Compound & Symmetry & Theory & Formation energy from the elements [eV atom⁻¹] \\
\hline
LaZr$_3$N$_4$ & Pm-3m & r2SCAN meta-GGA & -1.6 \\
KBiSn$_2$O$_6$ & P4mm & HSE06 hybrid DFT & -1.5 \\
Ag$_2$PbS$_3$ & Cmc2$_1$ & r2SCAN meta-GGA & -0.2 \\
PtGaAl$_2$ & Cmcm & HSE06 hybrid DFT & -0.7 \\